First-principles data

## trigonal CdHgSeTe (P3m1), under uniaxial strain of -1% in the [0001] direction
r2SCAN results
remark: doubtful: so small a gap may close between the k-points
theoretical E_gap: 0.1 eV

## hexagonal NbSbBr (P-6m2), biaxially strained by +1% in the (0001) plane
rev-vdW-DF2 results
D(E) averaged from about 0.2 eV below to about 0.2 eV above EF: 0.695 states/eV per atom
energy difference ΔE with respect to the unstrained lattice: 1.631 meV per atom
average in-plane stress (σxx + σyy)/2 (tensile > 0): 1.343 GPa

## hexagonal GeSiO₄ (P6₃)
HSE06@PBE results
theoretical lowest direct bandgap: 6.366 eV

## WTeO₆, freestanding sheet
PBEsol results
mean NN distance: 1.846 Å
thickness between the outermost atoms: 6.472 Å
lattice parameter a: 3.764 Å
length of lattice vector b: 3.765 Å
average distance from the Te site to its 5 nearest neighbors: 1.935 Å

## GeSi2 (Imm2), at 0.5 GPa
PBEsol results
longest Si–X distance (X = first-shell neighbor): 2.403 Å
volume change: -0.570 %

## trigonal HgZnSTe (P3m1), +1.5% (0001) biaxial strain, out-of-plane dimension fixed
Stillinger-Weber (force field) results
energy difference ΔE with respect to the unstrained lattice: 5.232 meV per atom
average in-plane stress (σxx + σyy)/2 (tensile > 0): 2.005 GPa

## tetragonal KNaMgF₄ (I4mm)
SevenNet-l3i5 (machine-learned potential) results
cell volume per atom: 14 Å³/atom

## tetragonal Cs₂PbSnCl₆ (P4/mmm)
MACE-MPA-0 (machine-learned potential) results
remark: without LO-TO splitting
top zone-centre optical mode: 253 cm-1

## SnSc₂Se₄, freestanding sheet
rev-vdW-DF2 results
lattice parameter a: 3.859 Å
mean NN distance: 2.678 Å
thickness between the outermost atoms: 10.88 Å

## hexagonal NaLiS₂ (P6₃/mmc), uniaxial [1-100] strain of +1.6%, laterally clamped
RPBE results
remark: doubtful: the differences between the cells may be largely numerical noise or rounding
average electron effective mass: 0.44 m_e

## Zr2C (R-3m), on the lattice of Ti2C
LDA results
D(E) averaged from about 0.2 eV below to about 0.2 eV above EF: 0.379 states/eV per atom
mean Fermi speed: 4.362 10⁵ m/s

## HfPtS2Se2, sheet, +1.6% biaxial strain in its plane
PBEsol results
hole eff. mass (directional harmonic avg.): 0.331 m_e
energy difference ΔE with respect to the unstrained lattice: 4.540 meV per atom
mean in-plane stress (σxx + σyy)/2 (negative in compression): 1.325 N/m

## Ca2ZrGeO6 (Amm2)
optB86b-vdW results
remark: doubtful: it includes the strain energy of another functional's geometry
formation energy from the elements: -2.9 eV per atom

## orthorhombic FeCoNi₂ (Pmm2), biaxially strained by +1.2% in the (100) plane
PBEsol results
cell volume per atom: 11 Å³/atom

## Sr2MnFeO6 (P4/mmm), +1.5% biaxial strain in the (001) plane, other dimensions held
PBEsol results
maximum local spin moment: 2.843 μ_B
average in-plane stress (σxx + σyy)/2 (tensile > 0): 5.758 GPa

## monoclinic Bi₃P (Cm)
PBE results
theoretical E_gap: 0.0 eV